crystal; space group; system; method; remark; result
GaInO4Zn; P2/m, #10; Ir atom occupying a Ga lattice site (Ir_Ga), Ga and Zn ordered in rows, charge +3, spin 1/2, about Cs symmetry, nucleus: Ir with 5 O at 1.79 to 2.04 Å, part of the defect and with the most spin; HSE; "transition-metal guests' couplings missed their lab check; much of the isotropic part may be the PAW potential's error; the PAW potential made test molecules' isotropic parts too large; the orbital term is left out, and may be large; the isotropic part lacks core polarization; in a test radical the isotropic part was over 25% off the all-electron value"; "principal value of A(¹⁹³Ir) with the smallest absolute value -50.9 MHz; principal value of A(¹⁹³Ir) of intermediate magnitude -52.1 MHz; principal value of A(¹⁹³Ir) with the largest magnitude -107 MHz"
α-cristobalite SiO2(101) slab bearing 4.9 single silanols (≡Si-OH) per square nanometer of surface; -; "band of the Si-C stretch of CH2 bonded to C and Si (mixed with the skeletal bend at Si bonded to C, two Cl and O; symmetric Si-O stretch of O bonded to two Si; one mode per cell) at the reacting site after the step O-H* + Si(nPr)Cl3 → O-Si(nPr)Cl2* + HCl, cell area 1.6 nm²"; GGA-PBEsol; the product may have lower forms; average length of the bonds undergoing the stretching vibration 1.846 Å